Computed values

trigonal GaAlNAs in P3m1, No. 156 was studied in PBEsol, where its formation energy from the elements equals -0.3 eV/atom.